DFT results

compound  method  r(Se-N), leaving ligand, reactant geometry [angstrom]  overall Wiberg-Mayer bond order between the leaving ligand and the rest of the complex  relaxed force constant (1/compliance constant) of the scissile bond [N/m]  net Bader charge on the leaving group in the reactant [e]  electronic bond dissociation energy without fragment relaxation [kJ mol⁻¹]
gas-phase reaction SeCl(NCO) → SeCl + NCO  PBE0-D3(BJ)  1.815  0.89  237  -0.47  265